ordered In0.5Ga0.5Se, 2D form; HSE06@PBE; theoretical band gap Eg 2.51 eV
TaMo3N4 (P-6m2), Bi(Ta) center, site fraction 1/4; DFT-PBEsol; density of electronic states g(E) within roughly 0.4 eV on either side of the Fermi level 0.385 states/eV per atom
AlInGa4As6 (C222); PBE+D3; conduction-band effective mass 0.02 m_0
AgTaO3 (R-3c); DFT-PBEsol; a 5.477 Å; lattice parameter c 13.80 Å